First-principles data

Within HSE06+D3(BJ), P_S (site 4 of 5) in trigonal Hf2S5TaTe (P3m1) (1/20 substitution) is found to have a substitution energy of 2.76 eV.
Within HSE06, Si_Cu (site 1 of 2) in kesterite CZTSe (I-4) (1/8 substitution) (remark: doubtful: it includes the strain energy of another functional's geometry) is found to have a substitution energy of 3.43 eV.
Hf_Ti in tetragonal Al4CoNi2Ti (P4/mmm) (1/4 substitution) was studied in PET-MAD-S 1.6 (machine-learned potential), where its substitution energy equals 0.43 eV.
Se_As (site 1 of 5) in rhombohedral Al4As5Ga3P2 (R3m) (1/15 substitution) was studied in HSE06, where its substitution energy equals 0.84 eV.
Within PBEsol, Mo_Nb (next to 9 Nb and 5 Ta) in monoclinic Nb5Ta2 (C2/m) (1/20 substitution) is found to have a substitution energy of -0.22 eV.
Ga_Fe in L12 Fe3Pt (Pm-3m) (1/24 substitution) was studied in MACE-MPA-0 (machine-learned potential), where its substitution energy equals -0.77 eV.
Mg substituting for Ti in MnTiVSe4 (P1) (1 in 4) was studied in r2SCAN+rVV10 (remark: doubtful: it includes the strain energy of another functional's geometry), where its substitution energy equals 1.15 eV.
S_O (site 4 of 4) in monoclinic BaO6PbZr2 (Cm) (1/18 substitution) was studied in LDA (remark: doubtful: it includes the strain energy of another functional's geometry), where its substitution energy equals 4.25 eV.
Within SevenNet-l3i5 (machine-learned potential), In_Hg (site 1 of 3) in orthorhombic CdHg6SeTe6 (Imm2) (1/12 substitution) is found to have a substitution energy of -0.34 eV.
Au_Pd in monoclinic Cs2PdSb2 (C2/c) (1/6 substitution) was studied in LDA (remark: doubtful: it includes the strain energy of another functional's geometry), where its substitution energy equals 0.58 eV.
Within HSE06, Ga substituting for Al (next to 6 Ag, 7 Al and 1 Y) in YAg5Al7 (C2) (1 in 14) is found to have a substitution energy of -0.02 eV.
Within BEEF-vdW, Pd_Ni in hexagonal Al9Ni2Sr (P6/mmm) (1/12 substitution) is found to have a substitution energy of 0.20 eV.
Hf_Sn in orthorhombic strontium orthostannate (Sr2SnO4) (Cmce) (1/4 substitution) was studied in HSE06, where its substitution energy equals -5.77 eV.
Within vdW-DF2, Sb_Si (site 3 of 5) in monoclinic CSi5 (P2/m) (1/20 substitution) (remark: doubtful: it includes the strain energy of another functional's geometry) is found to have a substitution energy of 1.53 eV.
Cr_Re (next to 3 Re, 1 S, 3 Se and 2 Te) in triclinic ordered ReS0.5SeTe0.5 (P-1) (1/12 substitution) was studied in PET-OMat-S+D3(BJ) (machine-learned potential), where its substitution energy equals -0.40 eV.
Within PET-OMAD-S (machine-learned potential), Ge_Ga (next to 3 N) in monoclinic ordered Ga1.5Al1.5NP2 (Pm) (1/6 substitution) is found to have a substitution energy of 1.27 eV.
Ni_Cu in monoclinic Cu2In2Sb (C2/m) (1/12 substitution) was studied in LDA (remark: doubtful: it includes the strain energy of another functional's geometry), where its substitution energy equals -0.41 eV.
Se substituting for Si in CdSiP2 (I-42d) (1 in 8) was studied in r2SCAN+rVV10, where its substitution energy equals 3.19 eV.
Within rev-vdW-DF2, Bi_Sb in monoclinic As2BaSb (C2/m) (1/8 substitution) (remark: doubtful: it includes the strain energy of another functional's geometry) is found to have a substitution energy of 0.22 eV.
O_S (site 2 of 3) in monoclinic S5Sc6Se (C2/m) (1/20 substitution) was studied in PBEsol, where its substitution energy equals -0.73 eV.
Within r2SCAN+D3(BJ)+SOC, Y_Hf in monoclinic hafnium triselenide (HfSe3) (P2_1/m) (1/8 substitution) (remark: doubtful: it includes the strain energy of another functional's geometry) is found to have a substitution energy of -0.31 eV.
Zr_Nb (site 3 of 3) in monoclinic Nb5PtRu6 (C2/m) (1/10 substitution) was studied in r²SCAN, where its substitution energy equals -0.73 eV.
Within HSE06, Ca substituting for Rb (next to 3 Cu, 4 K, 4 Rb and 3 Sb) in Rb3K2CuSb2 (R-3m) (1 in 12) is found to have a substitution energy of 0.43 eV.
Pb_Pt in platinum (Pt) (1/27 substitution) was studied in mBEEF (remark: doubtful), where its substitution energy equals 0.38 eV.